Calculated properties

Crystal & Space group & System & Functional & Result \\
\hline
FeCoPt2 & Cm & (010) surface, 8.0 Å film & vdW-DF-cx & magnetic moment 1.41 μB per atom \\
tetragonal WFeIr2(100) & No. 139 & 7.7 Å slab & PBEsol+DMFT & largest lasting moment of a d shell in the paramagnet 2.335 μB; largest instantaneous moment of a d shell 2.623 μB \\